Computed values

[PBE] Ru2PSb in Pmn2_1, neutral antisite antimony on the ruthenium sublattice (11-fold site), 32-atom simulation cell: average displacement of first-nearest-neighbor atoms away from the defect site = 0.120 angstrom, maximum host-atom displacement = 0.497 angstrom